Calculated properties

| crystal | symmetry | system | experiment | functional | remark | refractive index | birefringence |
|---|---|---|---|---|---|---|---|
| double perovskite TiMgLa$_2$O$_6$ | - | - | - | PBE0 | of the electrons alone, at long wavelengths | 2.11 | 0.0309 |
| rock-salt BaSe | Fm-3m | - | refractive index 2.268 (cubic, at 589 nm, 298 K) | B3LYP | of the electrons alone, at long wavelengths | 2.12 | 0.000 |
| B1 BaO | - | - | refractive index 1.98 (rock-salt, at 589 nm) | r2SCANh | of the electrons alone, at long wavelengths | 1.93 | 0.000 |
| BeTe | F$\bar{4}$3m, #216 | based on the r2SCAN crystal structure | refractive index 2.65 (at 589 nm) | r2SCAN with spin-orbit coupling, by independent particles and with the shift to HSE06's gap, at 589 nm | - | 2.73 | 0.000 |
| Al$_2$MgO$_4$ spinel | Fd$\bar{3}$m, #227 | - | refractive index 1.72 (cubic spinel, ceramic) | revPBE | of the electrons alone, at long wavelengths | 1.76 | 0.000 |
| MgBaF$_4$ | Cmc2$_1$, #36 | - | refractive index 1.4678 (at 532 nm, along c) | PBE+D3 | of the electrons alone, at long wavelengths | 1.52 | 0.0328 |
| stibiocolumbite (NbSbO$_4$) | - | - | refractive index 2.44 (stibiocolumbite, at 589 nm, middle principal value) | LDA | of the electrons alone, at long wavelengths | 2.55 | 0.0879 |
| CaTe$_2$O$_5$ | P2$_1$/c, #14 | - | - | HSEsol | of the electrons alone, at long wavelengths | 1.85 | 0.150 |
| rocksalt MgS | - | - | refractive index 2.268 (at 589 nm, 298 K) | HSEsol | of the electrons alone, at long wavelengths | 2.24 | 0.000 |
| alpha-CsCl | Pm-3m | on the r2SCAN+rVV10 structure | refractive index 1.6418 (cubic, at 589 nm, 298 K) | r2SCAN+rVV10 with independent particles and G0W0's gap, at long wavelengths | - | 1.61 | 0.000 |
| PbO | P4/nmm | - | refractive index 2.61 (litharge, average index, visible), size of the birefringence 0.13 (litharge, at 671 nm, ordinary minus extraordinary index, Li light) | HSE06+D3 | of the electrons alone, at long wavelengths | 2.43 | 0.110 |
| BiTeI | P3m1, #156 | - | - | HSE06 | of the electrons alone, at long wavelengths | 2.96 | 0.985 |